- the aqueous cleavage of the Si-O bond of Si(OSiH3)2(OH)-OSiH3 (a cluster model of SiO2) by H2PO4⁻, 3 further explicit waters, etchant at 1 mol/L, associative path: ωB97M-V/SMD//B3LYP-D4 (remark: this method missed its lab check) electronic energy of the reactant complex relative to the separated reactants -56.3 kJ/mol, electronic energy of the first transition state relative to the separated reactants (Si-O forms) -33.8 kJ/mol, electronic energy of the intermediate relative to the separated reactants (adduct) -41.6 kJ/mol, electronic energy of the second transition state relative to the separated reactants (Si-O breaks and H transfer) -11.8 kJ/mol, electronic energy of the product complex relative to the separated reactants -48.2 kJ/mol
- aqueous cleavage of the Si-N bond of SiH(NH2)2-NHSiH3 (a cluster model of hydrogen-rich nitride or polysilazane) by F⁻, with 3 extra explicit water molecules and 1 M etchant, via an associative route: ωB97M-V/SMD//B3LYP-D4 (remark: this method missed its lab check) electronic energy of the reactant complex relative to the separated reactants -44.5 kJ/mol, electronic energy of the first transition state relative to the separated reactants (Si-F forms) -16.9 kJ/mol, electronic energy of the first intermediate relative to the separated reactants (adduct) -47.3 kJ/mol, electronic energy of the second transition state relative to the separated reactants (H transfer) -1.5 kJ/mol, electronic energy of the second intermediate relative to the separated reactants (adduct) -12.7 kJ/mol, electronic energy of the third transition state relative to the separated reactants (Si-N breaks) 7.4 kJ/mol
- oxidation by aqueous HO₂⁻ of the Si-Si bond at a (100)-like Si(OH)₂-Si edge site of the H-terminated Si10 cage model of silicon, stepwise oxidation mechanism, 3 additional explicit waters, etchant concentration 1 mol/L: ωB97M-V/SMD//B3LYP-D4 (remark: this method missed its lab check) electronic energy of the reactant complex relative to the separated reactants -87.9 kJ/mol, electronic energy of the first transition state relative to the separated reactants (Si-O forms) -52.7 kJ/mol, electronic energy of the intermediate relative to the separated reactants (adduct) -82.3 kJ/mol, electronic energy of the second transition state relative to the separated reactants (Si-O forms, Si-Si breaks, O-O breaks and H transfer) -62.4 kJ/mol, electronic energy of the product complex relative to the separated reactants -595.8 kJ/mol
- the aqueous cleavage of the Si-H bond of Si(AsH2)(SiH3)(OH)-H (a cluster model of silicon with arsenic) by water, 3 further explicit waters, in pure water, associative path: ωB97M-V/SMD//B3LYP-D4 (remark: this method missed its lab check) electronic energy of the reactant complex relative to the separated reactants -30.8 kJ/mol, electronic energy of the first transition state relative to the separated reactants (Si-O forms and 2 H transfers) 51.0 kJ/mol, electronic energy of the intermediate relative to the separated reactants (adduct) 47.5 kJ/mol, electronic energy of the second transition state relative to the separated reactants (Si-H breaks and H transfer) 61.8 kJ/mol, electronic energy of the product complex relative to the separated reactants -88.2 kJ/mol
- Si–N scission by OH⁻(aq) at Si(NH₂)₂-NH in cyclo-Si(NH₂)₂NH(SiH₂NH) (Si3N4 cluster model), with 3 extra explicit water molecules and 1 M etchant, via an associative route: ωB97M-V/SMD//B3LYP-D4 (remark: this method missed its lab check) electronic energy of the reactant complex relative to the separated reactants -34.6 kJ/mol, electronic energy of the first transition state relative to the separated reactants (Si-O forms and H transfer) -14.0 kJ/mol, electronic energy of the intermediate relative to the separated reactants (adduct) -70.4 kJ/mol, electronic energy of the second transition state relative to the separated reactants (Si-N breaks and H transfer) -51.5 kJ/mol, electronic energy of the product complex relative to the separated reactants -163.8 kJ/mol
- Si-Si bond scission (Si cluster model: SiH₂(SiH₃)-SiH₃, etchant: HF + CH3COOH, solvent: water), 3 additional explicit water molecules, 1 M preassociated etchant, associative pathway: ωB97M-V/SMD//B3LYP-D4 (remark: this method missed its lab check) electronic energy of the reactant complex relative to the separated reactants -20.5 kJ/mol, electronic energy of the first transition state relative to the separated reactants (Si-F forms and 3 H transfers) 35.4 kJ/mol, electronic energy of the intermediate relative to the separated reactants (adduct) 22.8 kJ/mol, electronic energy of the second transition state relative to the separated reactants (Si-Si breaks and H transfer) 58.6 kJ/mol, electronic energy of the product complex relative to the separated reactants -100.5 kJ/mol
- the aqueous cleavage of the Si-O bond of Si(OH)-O at a bridgehead of the cage Si(OSiH2O)3SiH (a cluster model of SiO2) by H3PO4, 3 further explicit waters, etchant at 1 mol/L, associative path: ωB97M-V/SMD//B3LYP-D4 (remark: this method missed its lab check) electronic energy of the reactant complex relative to the separated reactants -48.1 kJ/mol, electronic energy of the first transition state relative to the separated reactants (Si-O forms) -19.5 kJ/mol, electronic energy of the intermediate relative to the separated reactants (adduct) -26.5 kJ/mol, electronic energy of the second transition state relative to the separated reactants (Si-O breaks and H transfer) -1.7 kJ/mol, electronic energy of the product complex relative to the separated reactants -51.7 kJ/mol
- aqueous Si-N scission with the HF/H₃O⁺ pair as the etchant (Si(OH)₃-N(CH₃)₂ cluster for SiCN), 3 additional explicit water molecules, 1 M preassociated etchant, associative pathway: ωB97M-V/SMD//B3LYP-D4 (remark: this method missed its lab check) electronic energy of the reactant complex relative to the separated reactants -110.9 kJ/mol, electronic energy of the first transition state relative to the separated reactants (Si-F forms and H transfer) -100.2 kJ/mol, electronic energy of the intermediate relative to the separated reactants (adduct) -157.3 kJ/mol, electronic energy of the second transition state relative to the separated reactants (Si-N breaks and H transfer) -117.7 kJ/mol, electronic energy of the product complex relative to the separated reactants -211.0 kJ/mol
- aqueous-phase Si–N bond breaking by HCl in silicon nitride modeled by the Si(NHSiH₃)₂F-NHSiH₃ cluster, 3 additional explicit water molecules, 1 M preassociated etchant, associative pathway: ωB97M-V/SMD//B3LYP-D4 (remark: this method missed its lab check) electronic energy of the reactant complex relative to the separated reactants -37.1 kJ/mol, electronic energy of the first transition state relative to the separated reactants (Si-Cl forms) -28.5 kJ/mol, electronic energy of the intermediate relative to the separated reactants (adduct) -37.2 kJ/mol, electronic energy of the second transition state relative to the separated reactants (Si-N breaks) -3.5 kJ/mol, electronic energy of the product complex relative to the separated reactants -55.8 kJ/mol
- oxidation of the Ge–Te bond in the GeTe cluster model GeH₂(OH)-TeGeH₃ by H₂O₂ in aqueous solution, stepwise oxidation mechanism, 3 additional explicit waters, etchant concentration 1 mol/L: ωB97M-V/SMD//B3LYP-D4 (remark: this method missed its lab check) electronic energy of the reactant complex relative to the separated reactants -37.2 kJ/mol, electronic energy of the first intermediate relative to the separated reactants (with the bond whole after the oxidant has split) -154.7 kJ/mol, electronic energy of the second transition state relative to the separated reactants (2 H transfers) -148.7 kJ/mol, electronic energy of the second intermediate relative to the separated reactants (with the bond whole after the oxidant has split) -189.6 kJ/mol, electronic energy of the third transition state relative to the separated reactants (Te-O forms and 2 H transfers) -145.8 kJ/mol, electronic energy of the third intermediate relative to the separated reactants (with the bond whole after the oxidant has split) -185.6 kJ/mol
- the aqueous oxidation of the Ge-H bond of GeF3-H by peracetic acid, 3 further explicit waters, etchant at 1 mol/L, multistep oxidation: ωB97M-V/SMD//B3LYP-D4 (remark: this method missed its lab check) electronic energy of the reactant complex relative to the separated reactants -17.6 kJ/mol, electronic energy of the first intermediate relative to the separated reactants (adduct) -51.1 kJ/mol, electronic energy of the second transition state relative to the separated reactants (Ge-O forms) -28.4 kJ/mol, electronic energy of the second intermediate relative to the separated reactants (adduct) -45.8 kJ/mol, electronic energy of the product complex relative to the separated reactants -463.3 kJ/mol
- etch reaction of GeH₂(GeH₃)-GeH₃ with NH₄⁺/HF₂⁻ (germanium cluster model, Ge-Ge bond breaking, aqueous), 3 additional explicit water molecules, 1 M preassociated etchant, direct pathway without adduct formation: ωB97M-V/SMD//B3LYP-D4 (remark: this method missed its lab check) electronic energy of the reactant complex relative to the separated reactants -29.9 kJ/mol, electronic energy of the first intermediate relative to the separated reactants (with the bond broken and a new group on the center) 97.0 kJ/mol, electronic energy of the second intermediate relative to the separated reactants (with the bond broken and a new group on the center) 96.0 kJ/mol, electronic energy of the third transition state relative to the separated reactants (H transfer) 105.6 kJ/mol, electronic energy of the product complex relative to the separated reactants -17.4 kJ/mol
- aqueous cleavage of the Ti-N bond of Ti(OOH)(OH)2-NHTi(OH)3 (a cluster model of titanium nitride in peroxide) by HF2⁻, pathway with the entering group first bound to the metal, at 1 M etchant with 3 more explicit waters: ωB97M-V/SMD//B3LYP-D4 (remark: this method missed its lab check; includes the metal's uptake of water; the metal may hold too few waters; forms with a further bridge, which can be much lower, were left out) electronic energy of the reactant complex relative to the separated reactants -57.0 kJ/mol, electronic energy of the first transition state relative to the separated reactants (Ti-F forms and H transfer) -49.0 kJ/mol, electronic energy of the first intermediate relative to the separated reactants (with the bond whole and a new group other than water on the metal) -111.8 kJ/mol, electronic energy of the second transition state relative to the separated reactants (Ti-F forms) -90.4 kJ/mol, electronic energy of the second intermediate relative to the separated reactants (with the bond whole and a new group other than water on the metal) -153.5 kJ/mol, electronic energy of the third transition state relative to the separated reactants (Ti-N breaks) -117.5 kJ/mol
- the aqueous cleavage of the Ge-O bond of Ge(OH)3-OGe(OH)3 (a cluster model of GeO2) by water, 3 further explicit waters, in pure water, associative path: ωB97M-V/SMD//B3LYP-D4 (remark: this method missed its lab check) electronic energy of the reactant complex relative to the separated reactants -64.7 kJ/mol, electronic energy of the first transition state relative to the separated reactants (Ge-O forms) -41.0 kJ/mol, electronic energy of the first intermediate relative to the separated reactants (adduct) -43.8 kJ/mol, electronic energy of the second transition state relative to the separated reactants (H transfer) -21.7 kJ/mol, electronic energy of the second intermediate relative to the separated reactants (adduct) -23.7 kJ/mol, electronic energy of the third transition state relative to the separated reactants (H transfer) -15.2 kJ/mol
- the aqueous cleavage of the Si-C bond of Si(OH)3-CH2SiH3 (a cluster model of SiC or SiCO) by water (helped by ethylenediamine), 3 further explicit waters, etchant at 1 mol/L, associative path: ωB97M-V/SMD//B3LYP-D4 (remark: this method missed its lab check) electronic energy of the reactant complex relative to the separated reactants -56.4 kJ/mol, electronic energy of the first transition state relative to the separated reactants (Si-O forms and H transfer) -2.4 kJ/mol, electronic energy of the intermediate relative to the separated reactants (adduct) -29.2 kJ/mol, electronic energy of the second transition state relative to the separated reactants (Si-C breaks and H transfer) 51.5 kJ/mol, electronic energy of the product complex relative to the separated reactants -134.9 kJ/mol
- oxidation of the Si-Si bond in the silicon cluster model Si(SiH₃)₂(OH)-SiH₃ by HOCl in aqueous solution, 3 additional explicit water molecules, 1 M etchant, single-step oxidation: ωB97M-V/SMD//B3LYP-D4 (remark: this method missed its lab check) electronic energy of the reactant complex relative to the separated reactants -33.3 kJ/mol, electronic energy of the transition state relative to the separated reactants (2 Si-O bonds form, Si-Si breaks, O-Cl breaks and 2 H transfers) 24.6 kJ/mol, electronic energy of the product complex relative to the separated reactants -504.0 kJ/mol